Within DFT (r2SCAN), HfZrTi2Nb4Ge4 (space group Amm2) (8 GPa) is found to have a volume of 16.9 Å³ per atom. Within HISS, plutonium (space group Fddd) ((010) plane strained biaxially by +3.6%) (remark: doubtful: it relaxed to a cell whose proportions differ from the given one's by over 8%) is found to have a density of states within about 0.2 eV of the Fermi level of 0.316 states/eV per atom, a mean Fermi velocity of 3.219 10⁵ m/s, an energy relative to the unstrained cell of 75.68 meV/atom and a mean in-plane stress, positive in tension of 18.85 GPa. KYIn2Cl6 (space group R3) was studied in SCAN, where its mean electron effective mass equals 0.97 electron masses. Mn14FeCo (space group P4/mmm) was studied in DFT (PBEsol), where its lattice constant a equals 4.873 Å, its lattice constant c equals 6.919 Å, its density equals 8.931 g/cm³ and its mean distance to the nearest neighbour equals 2.435 Å. Within PET-OMat-S (machine-learned potential), Sb4GaAs5 (space group I-4) (remark: without LO-TO splitting) is found to have a highest zone-center phonon frequency of 211 cm⁻¹. Within DFT (PBEsol), WRuCu (space group I4mm) is found to have a formation energy of 0.19 eV per atom. Ba2MnSO6 (space group P4/mmm) was studied in MACE-MPA-0 (machine-learned potential) (remark: not the ground state; without LO-TO splitting), where its highest zone-center phonon frequency equals 744 cm⁻¹. Within TASK, CsMg2Zn2Bi3 (space group R-3m) is found to have a computed band gap of 0.42 eV.